Computed values

compound & symmetry & system & theory & result \\
\hline
orthorhombic copper thiophosphate & Pmn2$_1$, No. 31 & Mn-on-Cu substitution (MnCu) (site 1 of 2), 1/12 substitution & PBEsol+DMFT & largest long-lived d-shell local moment in the paramagnetic state 4.636 μB; highest instantaneous on-site magnetic moment of the d electrons 4.679 μB \\
tetragonal ScCoAl$_5$ & P4/mmm, No. 123 & Au-on-Co substitution (AuCo), 1/4 substitution & DFT-HSE06 & substitution energy E$_{sub}$ 0.3 eV \\